Relaxed structures from a DFT study of one HF molecule in amorphous SiOₓ with x = 1.75 (modelled as Si40O70)

They can include metastable forms, forms that only their symmetry keeps from distorting, and reference structures, such as a clean host or a free molecule. Many lattices were held, and may come from another functional. Learned potentials proposed many of the starting structures, and made any amorphous part.

A cell of the film with one added HF (1 F, 1 H, 70 O and 40 Si atoms), relaxed in r2SCAN+rVV10:
112
Lattice="11.6519 -0.2501 0.1872 -0.25 11.7529 0.1363 0.1864 0.1357 11.909" pbc="T T T"
O 5.394 3.035 0.193
O 11.442 2.785 0.531
Si 6.363 8.525 0.719
O 7.875 3.706 0.976
O 2.214 7.115 1.019
Si 11.219 4.268 1.177
O 7.872 8.444 1.312
Si 2.76 1.551 1.597
Si 9.036 4.488 1.819
O 1.27 0.947 1.919
O 8.696 6.059 2.011
O 5.371 8.238 1.976
O 2.91 3.032 2.255
O 0.3 4.692 2.425
Si 8.687 7.617 2.429
Si 2.173 7.856 2.476
O 10.159 8.267 2.488
O 1.071 9.056 2.516
O 4.165 10.443 2.457
Si 4.223 0.204 2.848
Si 4.212 8.883 2.913
Si 0.222 0.664 3.141
O 5.667 0.937 3.075
O 10.718 1.55 3.341
O 9.139 3.751 3.26
Si 11.263 9.08 3.345
O 10.989 10.679 3.319
O 1.707 6.715 3.535
Si 2.954 3.733 3.719
Si 1.178 5.179 3.691
O 8.176 1.39 3.785
O 4.369 4.531 3.835
O 7.987 7.75 3.886
Si 9.465 2.351 3.985
O 3.516 0.057 4.321
Si 6.635 1.449 4.258
O 6.67 5.532 4.546
O 4.589 8.761 4.493
O 0.995 0.764 4.571
O 6.285 2.948 4.746
O 11.228 8.461 4.838
O 2.926 2.56 4.853
Si 5.588 4.383 4.89
O 0.246 5.172 5.039
Si 7.207 6.97 5.074
Si 2.499 1.003 5.165
O 9.723 2.75 5.533
O 6.501 0.487 5.553
Si 5.347 8.162 5.798
O 2.476 5.521 6.234
O 8.236 6.692 6.305
O 4.976 4.589 6.388
Si 11.143 8.236 6.433
Si 0.878 5.682 6.451
O 4.419 7.144 6.643
O 0.433 7.22 6.721
O 5.559 9.38 6.896
O -0.085 9.928 6.883
Si 7.194 0.449 7.022
O 8.758 0.879 7.007
Si 3.902 5.656 6.976
F 2.935 9.952 7.009
Si 9.608 2.253 7.06
H 3.877 9.879 7.104
Si 9.022 7.775 7.262
O 8.152 9.177 7.27
Si 2.526 0.906 7.475
O 11.092 2.033 7.667
O 2.089 2.484 7.695
O 0.483 4.684 7.668
Si 6.833 9.987 7.746
O 6.386 1.482 7.999
O 8.802 3.279 8.027
Si 0.674 3.132 8.127
O 3.943 0.581 8.21
Si 0 10.631 8.33
O 1.133 11.762 8.329
O 3.677 5.425 8.546
Si 5.174 1.229 9.044
O 10.244 11.046 9.04
Si 8.925 6.915 9.414
O 0.291 9.444 9.393
O 6.608 9.821 9.357
Si 8.804 3.852 9.537
O 9.352 5.359 9.463
O 4.614 2.564 9.735
O 0.641 3.011 9.737
O 7.379 7.046 9.89
Si 3.572 5.886 10.084
O 5.778 0.255 10.203
O 7.359 3.795 10.272
O 2.213 6.725 10.352
O 4.801 6.891 10.388
O 9.778 3.031 10.511
O 9.912 7.661 10.452
Si 6.679 10.895 10.59
Si 9.788 11.307 10.591
O 8.179 11.541 10.629
Si 11.045 8.733 10.851
Si 11.158 2.365 10.999
O 3.58 4.561 11.03
O 10.862 0.787 11.085
Si 6.264 6.986 11.073
Si 4.212 3.076 11.214
O 10.257 10.014 11.458
Si 1.37 7.005 11.703
O 0.441 8.32 11.671
Si 6.883 4.086 11.809
O 3.211 1.997 11.919
O 6.476 5.637 11.948
O 0.399 5.735 11.891
O 6.357 10.143 11.977

A cell of the film with one added HF (1 F, 1 H, 70 O and 40 Si atoms), relaxed in r2SCAN+rVV10:
112
Lattice="11.6519 -0.2501 0.1872 -0.25 11.7529 0.1363 0.1864 0.1357 11.909" pbc="T T T"
O 5.365 3.051 0.219
O 11.428 2.775 0.543
Si 6.354 8.523 0.712
F 7.303 0.865 0.796
O 7.852 3.736 1.013
O 2.202 7.105 1.018
Si 11.209 4.268 1.165
O 7.862 8.438 1.304
H 6.758 0.898 1.57
Si 2.763 1.567 1.596
Si 9.035 4.501 1.829
O 1.282 0.954 1.931
O 8.715 6.073 2.03
O 5.364 8.249 1.977
O 2.923 3.039 2.265
O 0.3 4.703 2.408
Si 8.679 7.633 2.433
Si 2.161 7.864 2.466
O 10.144 8.3 2.483
O 1.063 9.068 2.505
O 4.145 10.454 2.456
Si 4.24 0.219 2.834
Si 4.2 8.888 2.909
O 5.742 0.906 3.018
Si 0.239 0.671 3.158
O 9.162 3.762 3.27
Si 11.257 9.089 3.344
O 10.999 10.691 3.343
O 10.741 1.561 3.383
O 1.687 6.734 3.535
Si 2.951 3.77 3.716
Si 1.166 5.195 3.677
O 8.187 1.413 3.806
O 4.363 4.573 3.827
O 7.972 7.765 3.886
Si 9.482 2.37 4.005
O 3.593 0.135 4.335
Si 6.647 1.449 4.271
O 6.699 5.513 4.531
O 4.555 8.787 4.493
O 1.041 0.758 4.574
O 6.23 2.938 4.72
O 11.222 8.445 4.826
O 2.919 2.614 4.87
Si 5.585 4.399 4.876
O 0.233 5.164 5.024
Si 7.178 6.976 5.062
Si 2.533 1.049 5.169
O 6.49 0.482 5.549
O 9.719 2.773 5.556
Si 5.32 8.174 5.795
O 2.464 5.484 6.224
O 8.197 6.726 6.31
O 4.985 4.619 6.376
Si 0.869 5.662 6.438
Si 11.136 8.213 6.421
O 4.355 7.168 6.621
O 0.44 7.205 6.705
O 5.637 9.345 6.872
O -0.052 9.899 6.863
Si 7.187 0.429 7.025
O 8.75 0.869 6.983
Si 3.889 5.667 6.961
Si 9.593 2.244 7.072
Si 9.018 7.774 7.273
O 8.217 9.209 7.339
Si 2.542 0.926 7.482
O 11.078 2.018 7.679
O 2.065 2.479 7.722
O 0.46 4.675 7.659
Si 6.842 9.97 7.761
O 6.389 1.481 7.992
Si 0.647 3.132 8.14
O 8.781 3.25 8.052
O 3.951 0.587 8.208
Si 0.018 10.604 8.311
O 1.2 11.688 8.285
O 3.667 5.429 8.531
Si 5.186 1.228 9.047
O 10.292 11.059 9.019
Si 8.925 6.889 9.415
O 0.289 9.411 9.373
O 6.579 9.811 9.365
O 9.342 5.332 9.471
Si 8.782 3.829 9.561
O 4.62 2.562 9.739
O 0.612 3.023 9.748
O 7.381 7.03 9.895
Si 3.569 5.889 10.07
O 5.78 0.255 10.204
O 7.339 3.785 10.297
O 2.212 6.73 10.342
O 4.799 6.887 10.374
O 9.751 3.01 10.539
O 9.919 7.63 10.45
Si 6.682 10.897 10.591
Si 9.796 11.298 10.565
O 8.193 11.509 10.553
Si 11.043 8.713 10.837
Si 11.137 2.352 11.014
O 3.566 4.561 11.013
O 10.867 0.77 11.08
Si 6.258 6.982 11.07
Si 4.205 3.082 11.211
O 10.258 9.999 11.428
Si 1.366 6.997 11.694
O 0.44 8.315 11.666
Si 6.868 4.084 11.833
O 3.199 2.006 11.918
O 0.398 5.723 11.87
O 6.456 5.638 11.954
O 6.351 10.136 11.971

A cell of the film with one added HF (1 F, 1 H, 70 O and 40 Si atoms), relaxed in r2SCAN+rVV10:
112
Lattice="11.6519 -0.2501 0.1872 -0.25 11.7529 0.1363 0.1864 0.1357 11.909" pbc="T T T"
O 5.388 3.028 0.197
O 11.427 2.783 0.535
Si 6.361 8.534 0.718
O 7.867 3.716 0.988
O 2.219 7.113 1.018
Si 11.217 4.269 1.173
O 7.872 8.441 1.296
F 8.556 -0.026 1.496
Si 2.754 1.559 1.594
Si 9.035 4.505 1.815
O 1.259 0.967 1.921
O 8.704 6.073 2.013
O 5.377 8.251 1.986
H 8.396 0.459 2.294
O 2.918 3.037 2.254
O 0.303 4.681 2.422
Si 8.685 7.635 2.424
Si 2.174 7.86 2.472
O 10.158 8.285 2.479
O 1.071 9.061 2.515
O 4.153 10.451 2.453
Si 4.207 0.207 2.848
Si 4.21 8.891 2.914
Si 0.217 0.677 3.144
O 5.648 0.947 3.089
O 10.698 1.552 3.349
O 9.139 3.771 3.263
Si 11.262 9.086 3.343
O 11.002 10.687 3.343
O 1.7 6.718 3.529
O 8.159 1.404 3.715
Si 2.969 3.745 3.714
Si 1.183 5.179 3.682
O 4.389 4.533 3.827
O 7.987 7.768 3.881
Si 9.459 2.374 3.983
O 3.494 0.058 4.321
Si 6.621 1.458 4.264
O 6.697 5.533 4.525
O 4.563 8.789 4.5
O 0.987 0.81 4.574
O 6.303 2.957 4.759
O 11.222 8.453 4.831
O 2.949 2.575 4.855
Si 5.607 4.4 4.884
O 0.25 5.159 5.032
Si 7.19 6.988 5.06
Si 2.495 1.028 5.161
O 6.546 0.484 5.543
O 9.666 2.746 5.538
Si 5.333 8.182 5.799
O 2.484 5.495 6.221
O 8.209 6.724 6.306
O 4.999 4.622 6.38
Si 0.889 5.676 6.439
Si 11.143 8.22 6.426
O 4.378 7.171 6.632
O 0.462 7.22 6.699
O 5.644 9.355 6.878
O -0.063 9.911 6.874
Si 7.204 0.428 7.032
O 8.769 0.863 7.024
Si 3.905 5.671 6.966
Si 9.592 2.249 7.07
Si 9.028 7.768 7.275
O 8.228 9.205 7.328
Si 2.525 0.926 7.478
O 11.089 2.049 7.65
O 2.072 2.488 7.715
O 0.481 4.696 7.666
Si 6.859 9.969 7.759
O 6.382 1.477 7.982
O 8.786 3.269 8.04
Si 0.657 3.148 8.133
O 3.94 0.578 8.194
Si -0.001 10.617 8.325
O 1.173 11.71 8.299
O 3.677 5.429 8.534
Si 5.177 1.216 9.034
O 10.267 11.056 9.041
Si 8.934 6.89 9.423
O 0.289 9.424 9.383
O 6.613 9.8 9.366
O 9.365 5.334 9.479
Si 8.79 3.837 9.553
O 4.613 2.548 9.731
O 0.61 3.033 9.739
O 7.392 7.021 9.908
Si 3.579 5.884 10.075
O 5.782 0.245 10.189
O 7.343 3.804 10.281
O 2.22 6.721 10.348
O 4.808 6.886 10.38
O 9.745 2.993 10.526
O 9.927 7.635 10.456
Si 6.686 10.888 10.586
Si 9.79 11.302 10.597
O 8.184 11.535 10.593
Si 11.047 8.72 10.848
Si 11.14 2.353 11.007
O 3.585 4.554 11.015
O 10.888 0.771 11.078
Si 6.264 6.985 11.081
Si 4.212 3.068 11.207
O 10.256 9.998 11.447
Si 1.378 7.003 11.7
O 0.452 8.32 11.667
Si 6.872 4.089 11.821
O 3.203 1.999 11.916
O 0.408 5.732 11.891
O 6.456 5.637 11.966
O 6.344 10.145 11.972

A cell of the film with one added HF (1 F, 1 H, 70 O and 40 Si atoms), relaxed in r2SCAN+rVV10:
112
Lattice="11.6519 -0.2501 0.1872 -0.25 11.7529 0.1363 0.1864 0.1357 11.909" pbc="T T T"
O 5.39 3.016 0.188
O 11.445 2.8 0.539
Si 6.374 8.526 0.747
O 7.873 3.7 0.986
O 2.226 7.124 1.017
Si 11.222 4.286 1.176
O 7.89 8.453 1.32
Si 2.751 1.562 1.586
Si 9.038 4.49 1.818
O 1.272 0.936 1.914
O 8.691 6.06 2.008
O 5.415 8.262 2.044
O 2.885 3.04 2.249
O 0.299 4.723 2.425
Si 8.706 7.617 2.43
O 4.159 10.467 2.431
Si 2.181 7.862 2.474
O 10.182 8.257 2.478
O 1.084 9.063 2.526
Si 4.244 0.236 2.82
Si 4.21 8.916 2.91
O 5.696 0.95 3.045
Si 0.231 0.655 3.144
O 9.158 3.753 3.258
O 10.99 10.672 3.327
O 10.735 1.55 3.359
Si 11.27 9.074 3.354
O 1.734 6.722 3.539
Si 2.946 3.738 3.715
Si 1.18 5.193 3.694
O 8.191 1.397 3.789
O 4.367 4.526 3.818
O 8.017 7.75 3.893
Si 9.479 2.357 3.992
O 3.561 0.089 4.304
Si 6.647 1.451 4.25
O 6.67 5.533 4.502
O 4.51 8.869 4.535
O 1.02 0.747 4.564
O 6.285 2.949 4.74
O 11.219 8.435 4.835
O 2.923 2.568 4.851
Si 5.59 4.387 4.869
O 0.245 5.189 5.039
Si 7.179 6.975 5.044
Si 2.518 1.004 5.155
H 3.108 9.603 5.381
O 6.501 0.48 5.536
O 9.725 2.767 5.54
Si 5.339 8.189 5.794
F 2.311 9.698 5.885
O 2.473 5.5 6.243
O 8.143 6.705 6.328
O 4.99 4.616 6.369
Si 11.119 8.205 6.429
Si 0.877 5.68 6.459
O 4.382 7.165 6.598
O 0.439 7.217 6.737
O 5.646 9.346 6.887
Si 7.188 0.432 7.011
O 8.746 0.886 6.993
Si 3.907 5.671 6.961
Si 9.597 2.257 7.062
O 11.44 9.663 7.083
Si 9.006 7.747 7.266
O 8.224 9.196 7.316
Si 2.522 0.904 7.464
O 11.08 2.028 7.67
O 2.072 2.47 7.704
O 0.475 4.676 7.67
Si 6.87 9.975 7.753
O 6.366 1.458 7.986
O 8.793 3.276 8.038
Si 0.659 3.126 8.132
O 3.921 0.55 8.214
Si -0.042 10.63 8.321
O 1.14 11.709 8.26
O 3.711 5.452 8.536
Si 5.163 1.198 9.038
O 10.244 11.089 9.071
Si 8.93 6.898 9.428
O 0.28 9.457 9.39
O 6.642 9.814 9.367
O 9.366 5.344 9.484
Si 8.799 3.844 9.551
O 4.609 2.538 9.726
O 0.624 3.001 9.742
O 7.394 7.027 9.94
Si 3.59 5.893 10.079
O 5.773 0.233 10.202
O 7.353 3.806 10.283
O 2.227 6.725 10.348
O 4.811 6.898 10.411
O 9.762 3.006 10.523
O 9.927 7.652 10.451
Si 6.683 10.885 10.6
Si 9.786 11.314 10.625
O 8.177 11.545 10.669
Si 11.048 8.734 10.851
Si 11.15 2.361 11.018
O 3.595 4.556 11.008
O 10.863 0.783 11.138
Si 6.267 6.977 11.11
Si 4.213 3.067 11.199
O 10.255 10.006 11.469
Si 1.383 7.013 11.697
O 0.46 8.331 11.663
Si 6.876 4.079 11.823
O 3.198 2.004 11.908
O 0.409 5.746 11.887
O 6.454 5.625 11.985
O 6.349 10.132 11.988

A cell of the film with one added HF (1 F, 1 H, 70 O and 40 Si atoms), relaxed in r2SCAN+rVV10:
112
Lattice="11.6519 -0.2501 0.1872 -0.25 11.7529 0.1363 0.1864 0.1357 11.909" pbc="T T T"
O 5.356 3.03 0.208
O 11.367 2.786 0.546
Si 6.339 8.53 0.737
O 7.849 3.713 0.97
O 2.193 7.115 1.032
Si 11.183 4.274 1.195
O 7.845 8.451 1.337
Si 2.719 1.545 1.609
Si 8.998 4.498 1.826
O 1.206 0.949 1.9
O 8.654 6.065 2.029
O 5.345 8.241 1.994
O 2.863 3.01 2.298
O 0.268 4.674 2.445
Si 8.654 7.621 2.454
Si 2.149 7.854 2.489
O 10.13 8.267 2.506
O 1.044 9.051 2.539
O 4.131 10.443 2.469
Si 4.175 0.197 2.865
Si 4.185 8.885 2.932
O 5.606 0.947 3.105
Si 0.178 0.671 3.15
O 10.661 1.539 3.341
O 9.096 3.747 3.26
O 10.969 10.675 3.339
Si 11.236 9.072 3.364
O 1.677 6.707 3.543
Si 2.929 3.733 3.75
Si 1.148 5.173 3.705
O 8.123 1.389 3.793
O 4.346 4.527 3.851
O 7.961 7.751 3.913
Si 9.413 2.348 3.988
O 3.455 0.047 4.334
Si 6.588 1.443 4.285
O 6.664 5.518 4.546
O 4.553 8.789 4.515
O 0.96 0.808 4.57
O 6.247 2.941 4.785
O 2.916 2.568 4.897
Si 5.569 4.387 4.905
O 11.195 8.449 4.854
O 0.213 5.169 5.053
Si 7.159 6.969 5.09
Si 2.463 1.017 5.181
O 9.68 2.752 5.534
O 6.465 0.471 5.571
Si 5.308 8.176 5.821
O 2.449 5.484 6.246
O 8.176 6.708 6.339
O 4.967 4.625 6.402
Si 11.113 8.214 6.449
Si 0.855 5.672 6.463
O 4.333 7.174 6.641
O 0.436 7.218 6.728
O 5.629 9.337 6.91
Si 7.163 0.427 7.04
O 8.723 0.879 7.012
Si 3.872 5.673 6.984
Si 9.561 2.258 7.06
O 11.54 9.665 7.074
Si 9.004 7.75 7.301
O 8.214 9.193 7.36
Si 2.493 0.906 7.499
O 11.046 2.038 7.669
O 2.032 2.467 7.738
O 0.447 4.684 7.685
Si 6.847 9.966 7.778
O 6.356 1.467 8.015
O 8.755 3.289 8.025
Si 0.618 3.133 8.146
O 3.913 0.569 8.209
Si -0.036 10.605 8.345
O 1.151 11.681 8.32
O 3.652 5.439 8.554
Si 5.142 1.209 9.057
O 10.247 11.083 9.068
O 0.204 9.382 9.376
O 6.616 9.81 9.392
O 9.341 5.315 9.532
Si 8.904 6.871 9.451
Si 8.749 3.821 9.55
O 4.573 2.541 9.75
O 0.566 3.011 9.755
O 7.349 7.006 9.902
Si 3.548 5.896 10.092
O 5.752 0.242 10.217
O 7.301 3.793 10.278
O 2.186 6.728 10.362
O 4.772 6.902 10.406
O 9.687 2.925 10.501
O 9.862 7.627 10.508
Si 6.662 10.895 10.611
Si 9.764 11.302 10.616
O 8.161 11.56 10.651
Si 11.001 8.707 10.873
Si 11.093 2.348 11.021
O 3.558 4.563 11.029
Si 6.236 6.986 11.088
O 10.867 0.752 11.162
Si 4.177 3.075 11.222
O 10.207 9.992 11.466
F 1.359 11.175 11.585
Si 1.348 7.002 11.717
O 0.4 8.3 11.69
Si 6.84 4.088 11.82
O 3.163 2.02 11.939
O 0.395 5.717 11.909
O 6.429 5.637 11.97
O 6.345 10.152 12.004
H 0.738 11.751 11.988

A cell of the film with one added HF (1 F, 1 H, 70 O and 40 Si atoms), relaxed in r2SCAN+rVV10:
112
Lattice="11.6519 -0.2501 0.1872 -0.25 11.7529 0.1363 0.1864 0.1357 11.909" pbc="T T T"
O 5.429 3.021 0.184
O 11.458 2.793 0.521
Si 6.4 8.531 0.714
O 7.915 3.715 0.964
O 2.26 7.111 1.013
Si 11.253 4.279 1.163
O 7.919 8.523 1.345
H 8.507 10.23 1.441
Si 2.791 1.562 1.586
F 8.625 11.157 1.588
Si 9.069 4.507 1.803
O 1.297 0.974 1.916
O 8.718 6.088 1.967
O 5.415 8.243 1.972
O 2.965 3.041 2.244
O 0.342 4.699 2.408
Si 8.73 7.627 2.44
O 4.195 10.448 2.431
Si 2.218 7.853 2.469
O 10.192 8.298 2.481
O 1.111 9.048 2.509
Si 4.247 0.206 2.833
Si 4.25 8.894 2.904
Si 0.248 0.691 3.138
O 5.681 0.943 3.08
O 9.177 3.78 3.249
O 10.737 1.564 3.329
Si 11.311 9.087 3.349
O 11.064 10.684 3.355
O 1.756 6.711 3.529
Si 3.006 3.744 3.707
Si 1.22 5.176 3.677
O 8.194 1.424 3.783
O 4.411 4.557 3.83
O 8.032 7.742 3.892
Si 9.488 2.372 3.972
O 3.513 0.044 4.297
Si 6.658 1.449 4.258
O 6.737 5.515 4.525
O 4.62 8.795 4.484
O 1.019 0.83 4.571
O 3 2.57 4.843
O 6.291 2.942 4.759
O 11.265 8.432 4.826
Si 5.631 4.392 4.883
O 0.284 5.17 5.023
Si 2.533 1.025 5.145
Si 7.223 6.966 5.07
O 6.534 0.475 5.544
O 9.755 2.773 5.521
Si 5.37 8.179 5.79
O 2.514 5.482 6.231
O 8.241 6.711 6.317
O 5.036 4.633 6.382
Si 0.919 5.669 6.437
Si 11.183 8.211 6.422
O 4.393 7.18 6.61
O 0.499 7.215 6.706
O 5.69 9.345 6.871
O -0.029 9.908 6.86
Si 7.235 0.432 7.01
O 8.796 0.878 6.977
Si 9.635 2.257 7.04
Si 3.939 5.678 6.962
Si 9.069 7.763 7.271
O 8.274 9.201 7.322
Si 2.566 0.924 7.461
O 11.118 2.033 7.655
O 2.105 2.484 7.7
O 0.502 4.685 7.656
Si 6.906 9.972 7.743
O 6.43 1.471 7.988
O 8.825 3.272 8.016
Si 0.688 3.138 8.123
O 3.98 0.579 8.182
Si 0.037 10.619 8.308
O 1.215 11.706 8.284
O 3.732 5.451 8.535
Si 5.214 1.215 9.026
O 10.307 11.06 9.027
Si 8.982 6.881 9.416
O 0.324 9.424 9.366
O 6.656 9.8 9.352
Si 8.828 3.826 9.532
O 9.404 5.325 9.475
O 4.648 2.546 9.723
O 0.652 3.027 9.731
O 7.439 7.022 9.904
Si 3.627 5.897 10.076
O 5.81 0.237 10.185
O 7.38 3.797 10.262
O 2.265 6.73 10.345
O 4.852 6.905 10.394
O 9.78 2.976 10.503
O 9.974 7.62 10.456
Si 6.724 10.89 10.565
Si 9.829 11.307 10.58
O 8.221 11.543 10.578
Si 11.089 8.716 10.831
Si 11.178 2.352 10.996
O 3.635 4.563 11.009
O 10.929 0.767 11.075
Si 6.317 6.975 11.076
Si 4.25 3.07 11.198
O 10.278 9.988 11.423
Si 1.419 7.008 11.694
O 0.497 8.331 11.658
Si 6.914 4.078 11.804
O 3.236 2.007 11.906
O 0.441 5.742 11.878
O 6.497 5.627 11.955
O 6.409 10.139 11.958

A cell of the film with one added HF (1 F, 1 H, 70 O and 40 Si atoms), relaxed in r2SCAN+rVV10:
112
Lattice="11.7108 -0.0934 -0.024 -0.0935 11.9076 -0.0671 -0.0239 -0.0672 11.7924" pbc="T T T"
Si 10.557 4.67 0.006
O 1.122 8.396 0.013
O 2.132 5.902 0.226
Si 7.903 5.983 0.174
O 11.215 6.155 0.158
O 0.212 1.257 0.407
O 4.142 4.18 0.386
Si 8.391 0.297 0.509
Si 5.739 3.937 0.506
O 9.006 4.834 0.467
O 6.438 5.414 0.621
O 10.656 10.054 0.706
O 6.879 11.481 0.793
Si 6.251 9.977 0.866
O 11.337 3.661 0.965
O 8.192 7.324 0.992
H 5.4 6.552 1.161
F 4.825 7.293 1.353
Si 0.335 2.412 1.523
O 4.779 10.076 1.539
O 1.925 2.628 1.755
O 8.957 0.977 1.874
O 5.976 3.188 1.925
Si 7.712 8.518 1.983
Si 10.505 9.85 2.314
O 2.644 8.711 2.586
O 9.046 9.211 2.587
O 11.242 1.868 2.844
O -0.026 8.976 2.83
Si 3.839 9.8 2.812
Si 9.995 0.861 3.127
Si 2.813 3.062 3.053
O 3.107 11.215 3.149
O 10.527 11.266 3.108
O 6.923 7.856 3.226
Si 5.096 3.566 3.262
O 2.102 4.447 3.494
O 5.181 5.178 3.531
Si 1.327 8.432 3.514
O 1.109 6.857 3.861
O 4.81 9.322 4.034
O 2.635 1.819 4.098
Si 3.275 0.378 4.426
O 9.199 1.25 4.494
Si 5.918 8.194 4.451
O 5.727 2.878 4.594
Si 1.892 5.622 4.565
O 4.848 0.478 4.801
Si 4.908 6.136 4.834
O 1.58 9.243 4.874
O 3.303 6.22 5.093
Si 5.85 1.542 5.524
O 6.873 8.779 5.642
O 2.3 11.729 5.586
Si 8.139 0.921 5.702
O 1.122 4.871 5.779
O 8.092 11.198 5.78
O 5.545 5.404 6.12
Si 1.971 10.23 6.063
Si 7.198 10.083 6.54
O 3.297 9.625 6.787
O 5.766 10.769 6.858
O 5.246 1.774 7.045
O 8.596 1.665 7.102
O 0.715 10.323 7.063
Si 0.954 4.499 7.348
O 7.194 3.872 7.419
Si 6.271 5.187 7.517
O 0.854 7.722 7.494
O 11.137 3.948 7.602
Si 4.451 10.307 7.678
O 1.812 3.22 7.912
O 7.169 6.49 7.869
O 7.939 9.72 7.921
Si 0.328 9.147 8.09
Si 8.228 2.854 8.188
O 10.455 9.035 8.243
O 3.881 11.683 8.31
Si 1.486 6.492 8.352
Si 4.765 1.187 8.486
O 3.11 6.656 8.468
O 9.626 5.807 8.561
Si 10.026 4.231 8.737
O 5.172 4.986 8.693
O 4.942 9.242 8.763
Si 8.978 8.946 8.886
Si 8.354 6.739 8.954
O 3.757 2.194 9.229
Si 2.191 2.549 9.346
O 1.136 9.424 9.446
O 6.034 0.977 9.482
Si 4.154 5.945 9.512
O 1.314 1.25 9.772
O 0.858 6.586 9.844
Si 7.109 2.038 10.101
O 10.589 4.048 10.267
O 4.976 7.134 10.252
Si 4.797 8.739 10.283
O 10.91 11.431 10.304
O 7.825 6.204 10.391
O 9.024 9.606 10.371
O 2.042 3.647 10.54
Si 0.663 0.317 10.933
O 3.363 9.187 10.856
Si 1.792 9.508 10.91
O 6.301 3.142 10.999
O 5.998 9.372 11.142
O 8.126 1.35 11.153
Si 3.029 4.786 11.172
Si 9.812 10.7 11.282
O 1.571 11.043 11.392
Si 0.895 6.762 11.451

A cell of the film with one added HF (1 F, 1 H, 70 O and 40 Si atoms), relaxed in r2SCAN+rVV10:
112
Lattice="11.7108 -0.0934 -0.024 -0.0935 11.9076 -0.0671 -0.0239 -0.0672 11.7924" pbc="T T T"
Si 10.562 4.69 -0.008
O 1.152 8.411 0.002
O 2.134 5.914 0.234
Si 7.888 5.994 0.16
O 11.221 6.176 0.151
O 0.176 1.281 0.416
O 4.136 4.19 0.428
O 9.004 4.841 0.408
Si 8.347 0.288 0.533
Si 5.744 3.982 0.52
O 6.442 5.441 0.589
F 4.629 1.061 0.654
O 10.595 10.032 0.726
H 5.43 0.57 0.79
O 6.788 11.496 0.828
Si 6.284 9.921 0.858
O 11.322 3.688 0.975
O 8.259 7.309 1.007
Si 0.318 2.437 1.528
O 4.818 9.874 1.551
O 1.904 2.658 1.75
O 8.914 0.938 1.908
O 6.03 3.255 1.948
Si 7.751 8.483 1.99
Si 10.496 9.838 2.339
O 2.666 8.642 2.596
O 9.051 9.176 2.663
O 11.215 1.877 2.838
O -0.008 8.976 2.818
Si 3.851 9.739 2.83
Si 2.839 3.054 3.026
Si 9.985 0.86 3.141
O 3.156 11.177 3.104
O 10.522 11.263 3.119
O 6.842 7.843 3.164
Si 5.112 3.587 3.262
O 2.139 4.432 3.519
Si 1.327 8.399 3.513
O 5.157 5.195 3.57
O 1.089 6.829 3.859
O 2.663 1.782 4.041
O 4.796 9.299 4.083
Si 3.318 0.354 4.376
O 9.208 1.268 4.51
Si 5.927 8.177 4.464
O 5.727 2.894 4.603
Si 1.894 5.61 4.574
O 4.89 0.472 4.752
Si 4.891 6.134 4.879
O 1.592 9.224 4.861
O 3.284 6.255 5.111
Si 5.853 1.548 5.513
O 2.352 11.699 5.543
O 6.939 8.781 5.594
Si 8.141 0.94 5.713
O 1.12 4.861 5.784
O 8.099 11.216 5.771
Si 1.994 10.215 6.042
O 5.495 5.393 6.174
Si 7.218 10.084 6.514
O 3.303 9.595 6.783
O 5.768 10.733 6.822
O 5.227 1.75 7.028
O 0.736 10.331 7.039
O 8.59 1.672 7.122
O 7.182 3.873 7.446
Si 0.941 4.503 7.354
O 0.87 7.735 7.495
O 11.117 3.959 7.584
Si 6.267 5.194 7.551
Si 4.463 10.283 7.66
O 1.786 3.227 7.935
O 7.179 6.5 7.852
O 7.954 9.731 7.899
Si 0.348 9.166 8.081
Si 8.222 2.857 8.214
O 10.475 9.066 8.241
O 3.895 11.655 8.299
Si 1.492 6.496 8.351
Si 4.752 1.174 8.477
O 3.118 6.639 8.476
O 9.626 5.81 8.574
Si 10.028 4.235 8.742
O 4.963 9.216 8.744
O 5.204 5.015 8.758
Si 8.36 6.758 8.942
Si 8.992 8.957 8.865
O 3.731 2.172 9.207
Si 2.174 2.545 9.361
O 1.153 9.457 9.436
O 6.026 0.984 9.47
Si 4.144 5.946 9.554
O 1.279 1.253 9.779
O 0.866 6.603 9.842
Si 7.076 2.054 10.118
O 10.631 4.055 10.256
O 4.906 7.159 10.329
Si 4.791 8.765 10.274
O 10.867 11.445 10.338
O 7.815 6.282 10.387
O 9.005 9.608 10.357
O 2.045 3.634 10.565
O 3.38 9.282 10.847
Si 1.795 9.543 10.905
Si 0.629 0.334 10.951
O 6.277 3.161 11.002
O 6.02 9.378 11.12
O 8.062 1.338 11.19
Si 3.03 4.773 11.201
Si 9.772 10.688 11.295
Si 0.904 6.776 11.447
O 1.526 11.057 11.414
